DFT results

SnBi2CaO6 (space group No. 146); the study of doping limits (r²SCAN, against HSE06's band edges); p-type doping limit above the valence-band top 1.34 eV; n-type doping limit below the conduction-band bottom 1.87 eV
BeCu2GeSe4 (space group No. 82); the study of doping limits (r²SCAN, against HSE06's band edges); p-type doping limit above the valence-band top 0.02 eV; n-type doping limit below the conduction-band bottom 0.59 eV
TiYSbO6 (space group No. 33); the study of doping limits (r²SCAN, against HSE06's band edges); p-type doping limit above the valence-band top 2.22 eV; n-type doping limit below the conduction-band bottom 0.80 eV; lower doping limit 0.80 eV
Zn4TeSe3 (space group I-42m); the study of doping limits (r²SCAN+rVV10, against HSE06's band edges); p-type doping limit above the valence-band top -0.34 eV; n-type doping limit below the conduction-band bottom 0.02 eV
MgCdTe2 (space group R3m); the study of doping limits (r²SCAN+rVV10, against HSE06's band edges); p-type doping limit above the valence-band top 0.07 eV; n-type doping limit below the conduction-band bottom -0.03 eV; lower doping limit -0.03 eV
ZnHgMg2S4 (space group No. 82); the study of doping limits (r²SCAN, against HSE06's band edges); p-type doping limit above the valence-band top 0.38 eV; n-type doping limit below the conduction-band bottom 0.23 eV
Mg4Ta2O9 (space group P3c1); the study of doping limits (r²SCAN, against HSE06's band edges); p-type doping limit above the valence-band top 2.16 eV; n-type doping limit below the conduction-band bottom 0.99 eV
beta-As2Te3; the study of doping limits (r²SCAN+rVV10, against HSE06's band edges); p-type doping limit above the valence-band top -0.02 eV; n-type doping limit below the conduction-band bottom 0.28 eV